{"formula": "HfO2", "case": "primary knock-on hafnium atom, monoclinic baddeleyite structure, axes a < b < c, β = 99°, bonded to 7 O, 192-atom cell at 0 K", "xc": "r2SCAN molecular dynamics", "remark": "this method missed its lab check in oxides; may be off, as a trajectory didn't conserve energy well; the damage lies in a narrow window, as a stronger kick left none", "E_d,min for any persistent damage (lowest of 12 recoil directions) [eV]": 11.4}